Calculated properties

Hf3Cu3Sn3Sb (space group R3c)
functional: r2SCAN+rVV10
volume: 19 Å³ per atom

LuAcS₃ (space group Cmcm)
functional: r2SCAN+rVV10
volume: 24 Å³ per atom

Hf2TiGe2 (space group P4/mbm), (110) surface
functional: r2SCAN meta-GGA
specific surface energy: 2.1 J/m²

Mo₁₅N₁₆(241̄) surface (space group Cm)
functional: r2SCAN meta-GGA
r2SCAN-calculated adsorption energy E_ads for CO: -1.72 eV